First-principles data

Formula, Space group, System, Theory, Remark, Magnetic moment [μB per atom]
Fe₃Mn, "Pmma, no. 51", -, DFT (LDA), -, 1.70
ZnCo₂Lu₃, "P4/mmm, no. 123", -, hybrid DFT (HSE06), -, 0.20
CrInFBrCl, "Pmm2, no. 25", "collinear AFM, moments changing sign from one (001) plane to the next", hybrid DFT (HSE06), -, 0.00
Fe₂YSrO₅, "P4/mmm, no. 123", -, DFT (PBEsol), -, 0.72
ZrV₃S₈, "R-3m, no. 166", same cell size and shape as Hf₃ZrS₈, mTASK, -, 0.25
VZrHfSe₆, "R3, no. 146", same cell size and shape as HfZrVS₆, optB88-vdW, -, 0.13
SnCrSrBaO₆, "F-43m, no. 216", -, HSE03, -, 0.20
ZrRu₅VN₇, "R3m, no. 160", -, r²SCAN+rVV10, -, 0.21
FeHf₂N, "P6₃/mmc, no. 194", -, DFT (r2SCAN), -, 0.29
Au₃Pd₃Mo₂, "Pmmn, no. 59", -, DFT (r2SCAN), doubtful, 0.09
Sn₂Pd₂Nd, "I4/mmm, no. 139", -3% strain applied along the [100] axis, HLE17, -, 0.87
Fe8Co3Pt2Ni3, Amm2, -1.6% biaxial strain in the (100) plane, DFT (r2SCAN), -, 1.92
UNI, P4/nmm, -, DFT (LDA), -, 0.67
VCo3Ni2, C2/m, -, DFT (PBEsol), doubtful, 0.49
CuCoCa₂N₂, "Pmmm, no. 47", -, DFT (r2SCAN), -, 0.00
AlCr₂LaO₆, "R3, no. 146", -, PBEsol+U, not the ground state, 0.60
VSnPt2S8, P3m1, -, rev-vdW-DF2, -, 0.09
ScVTa2O8, P2, +3% biaxial strain in the (001) plane, WC, -, 0.17
Zr4FeCu3, P4/mmm, -, PBEsol+SOC, -, 0.14
MnCsC₃N₃, "Fm-3m, no. 225", -, DFT (r2SCAN), -, 0.12
NiRh₂, "P-3m1, no. 164", -, DFT (r2SCAN), -, 0.61
BaCrS2, P4/nmm, spins up-up-down-down, DFT (PBEsol), -, 0.00
IrMnO₄, "P2₁, no. 4", same cell size and shape as MnCoO₄, r²SCAN+D3(BJ), -, 0.53
MnHfO₄, "P2₁/c, no. 14", -, r²SCAN+rVV10, -, 0.00
Ir₄FeSr₂Ge₃, "P-4m2, no. 115", -1.5% strain applied along the [110] axis, LDA+SOC, -, 0.29
Ni₂VZrGe₄, "P4mm, no. 99", same cell size and shape as ZrTiNi₂Ge₄, DFT (r2SCAN), -, 0.22
Ni₇Ti, "P-6m2, no. 187", -, PBEsol+SOC, -, 0.15
Zn₂Mn, "P4/mmm, no. 123", -, TM, not the ground state, 0.97
Fe₂Ta₂LaSr₃O₁₂, "P1, no. 1", ferromagnetically ordered, BEEF-vdW, -, 0.45
FeCs₂F₅, "P4/mmm, no. 123", same cell size and shape as Rb₂FeF₅, DFT (r2SCAN), -, 0.00
Fe5Ga2Al, I4/mmm, spins ferromagnetic, DFT (LDA), -, 0.91
manganese tetraboride (MnB₄), "Pnnm, no. 58", +0.75% strain applied along the [001] axis, DFT (PBEsol), -, 0.11